r2SCAN meta-GGA run on TaGaAl2 (I4/mmm) finished: density = 8.09 g/cm³, energy above competing phases = -18 meV/atom, cohesive energy = 4.84 eV/atom, states at Fermi level = 0.13 per eV per atom
r2SCAN+rVV10 run on C5H10N2F2 (C2/c) finished: net moment = 0.00 μB/atom
r2SCAN meta-GGA run on Fe5Sn7 (I4mm), (101) surface finished: surface energy = 0.72 J/m2
G₀W₀@r2SCAN run on wolframite-type ScTaO4 finished: calculated excess of the least direct gap over the band gap by G0W0, before the exciton = 0.00 eV